DFT (PBEsol) predicts that Ta2Mo(001) surface (No. 69) (slab thickness = 20.4 Å) has a density of states within about 0.2 eV of the Fermi level of 0.962 states/eV per atom.

r2SCAN meta-GGA gives ScP(11-20) surface (No. 194) (slab thickness = 9.2 Å) (remark: doubtful: it includes the strain energy of another functional's geometry) a surface energy of 1.58 J/m².

optB88-vdW predicts that Hf2ZrCN (R3m) (remark: doubtful: it includes the strain energy of another functional's geometry) has a formation energy of -1.26 eV per atom.

PBE+D3(BJ) gives Sb on the Mo site in MoVS4 (No. 187) (substitution level 1/4) a lattice constant a of 3.225 Å, a lattice constant c of 11.69 Å, a mean distance from the doped site to its 6 nearest neighbours of 2.536 Å and a change in volume per atom of 4.118 %.

DFT (PBEsol) predicts that ZrCuSiAs(100) surface (No. 129) (slab thickness = 7.3 Å) has a work function of 4.60 eV.

DFT (PBEsol) gives delafossite CuRhO2(10-10) surface (No. 166) (slab thickness = 5.3 Å) a mean distance to the nearest neighbour of 1.840 Å, a distance between the film's outermost nuclei of 4.771 Å and a shortest distance between two atoms of 1.754 Å.

DFT (PBE) gives LaNi2Si2 (No. 69) (remark: doubtful) a density of states within about 0.4 eV of the Fermi level of 0.721 states/eV per atom.

DFT (PBEsol) predicts that P on the O site (next to 1 Nb and 1 Ta) in TaNbO5 (No. 11) (substitution level 1/20) has a net spin moment of the cell of 1 μB and a largest spin moment on one atom of 0.894 μB.

DFT (PBE) gives a neutral Si vacancy (site 2 of 5) in GeSi5 (No. 36) (supercell size: 36 atoms) (remark: doubtful: the moment doesn't fit the electron count, so bands are partly filled on this k-mesh) a net spin moment of the cell of 0.682 μB and a largest spin moment on one atom of 0.145 μB.

rSCAN gives Ga on the Si site (site 4 of 5) in ordered Si0.5Ge0.5 (No. 8) (substitution level 1/15) a computed gap between filled and empty levels of 0.000 eV.

DFT (PBE) gives InGaNAs (No. 156) a formation energy of -0.07 eV per atom.

WC gives an atomically thin sheet of SnPtS4 (No. 10) (1 monolayer) an ionization potential of 6.07 eV.

PET-MAD-S 1.6 (machine-learned potential) gives In2AlSb3 (P3m1) a volume of 33.1 Å³ per atom.

r2SCAN meta-GGA gives a neutral Ru vacancy in WRuN (No. 129) (24-atom cell, μi = μi(pure element)) a formation energy of 1.63 eV.

DFT (PBE) gives the (0001) surface of δ-Pd2Al3 (P-3m1) (5.2 Å film) a work function of 4.45 eV.

As measured, Ge (Fd-3m) has a bulk modulus of 77.2 GPa (diamond, 298 K). DFT (PBE) predicts that Ge has a bulk modulus of 59 GPa.

DFT (PBEsol) gives WCoCuAl(110) surface (No. 99) (slab thickness = 7.9 Å) a work function of 4.63 eV.

r2SCAN meta-GGA predicts that W on the Ta site in Ta2O5 (No. 65) (substitution level 1/8) (remark: doubtful: it includes the strain energy of another functional's geometry) has a substitution energy of 3.60 eV.

vdW-DF gives a neutral Li-on-Nb antisite in Li2NbBiO6 (R3) (40-atom cell) a net spin moment of the cell of 4 μB and a largest spin moment on one atom of 0.689 μB.

DFT (PBEsol) predicts that Mo3VS8 (No. 187) has a density of states within about 0.4 eV of the Fermi level of 0.181 states/eV per atom, a spin polarisation near the Fermi level of -14.09 % and a largest spin moment on one atom of 0.505 μB.

PW91 predicts that a sheet of TiSnS2Te2 has a density of states within about 0.4 eV of the Fermi level of 0.359 states/eV per atom.

SevenNet-0 (machine-learned potential) predicts that K2ZnS2O6 (R-3m) has a bulk modulus of 50 GPa.

DFT-LDA predicts that the (111) surface of AuSn2 (Fm-3m) (7.7 Å film) has a density of states within about 0.2 eV of the Fermi level of 0.448 states/eV per atom.

DFT (PBEsol) predicts that the (001) surface of SnGeO4 (P-421m) (12.2 Å film) has an electron affinity of 5.81 eV.